Computed values

Cs<sub>4</sub>ZnBeSn<sub>2</sub>Te<sub>8</sub> in Cc, no. 9
functional: HSE06 hybrid DFT
calculated energy gap: 1.15 eV

yttrium aluminum oxide YAl<sub>3</sub>O<sub>6</sub> in C2/c, no. 15
functional: DD-r²SCANH with spin-orbit coupling
calculated energy gap: 7.96 eV